First-principles data

ordered Hg$_{0.25}$Zn$_{0.75}$S$_{0.75}$Te$_{0.125}$Se$_{0.125}$ [Pm] by SCAN+rVV10 (remark: doubtful: it includes the strain energy of another functional's geometry) → mixing energy relative to HgZn$_3$S$_3$Te and HgZn$_3$S$_3$Se in the R3m structure 0.095 meV/atom